First-principles data

Compound & System & Method & Remark & Core-level Ge 2p binding-energy shift (relative to the perfect crystal) [eV] & Initial-state part of the Ge 2p shift (relative to the perfect crystal) [eV] & Final-state (screening) part of the Ge 2p shift (relative to the perfect crystal) [eV] \\
\hline
diamond-cubic Ge & fluorine at an interstitial site adjacent to a germanium vacancy (F$_{\mathrm{i}}$–v$_{\mathrm{Ge}}$), at the measured lattice, charge -3, atom: Ge with 1 F at 1.79 Å and 3 Ge at 2.42 to 2.43 Å, 1.8 Å from the defect & r2SCAN ΔSCF & such values missed their lab check; one k-point can split like atoms by about 0.3 eV & 0.04 & -0.21 & 0.25 \\